Calculations on Ca4PoTe3 (Pm-3m) with r2SCAN yield a theoretical energy band gap of 1.9 eV.
Calculations on zirconium oxide (Zr4O) (Pm-3m) with PBEsol yield a density of states N(E) averaged over approximately E_F ± 0.4 eV of 0.829 states/eV per atom.
Calculations on the (001) face of Co5Ga6 intermetallic (Immm) (18.0 Å film) with SOGGA (remark: doubtful: it includes the strain energy of another functional's geometry) yield a surface energy per unit area of 1.8 J/m².
With HSE06, we obtain for the (001) face of CaLa2Ni4Ga2 intermetallic (C2/m) (8.0 Å film) an electron work function of 2.4 eV.